DFT results

monoclinic Mg2SnHg3Se3Te3 [Cm]
functional: r2SCAN
remark: without LO-TO splitting
highest-frequency Γ mode without LO–TO splitting: 272 cm⁻¹

tetragonal K2MgGeSe4 [I-42m], under biaxial strain of +2.4% in the (110) plane
functional: LDA
volume: 25.8 Å^3/atom